At the PBEsol ΔSCF on r²SCAN+rVV10 geometries level, a surface In atom (bonded to 5 O; 1.4 Å below the surface's top heavy atom) of amorphous InGaZnO4 with 6.9 OH per nm² (remark: its lab check passed, but had no case like this; one small patch, and a learned potential made the glass; the surface is metastable, as it has a lower form; its calibration, in a metal, may not carry over) shows an In 3d5/2 BE (vs. E$_{vac}$, one-point calibration to experiment) of 449.52 eV.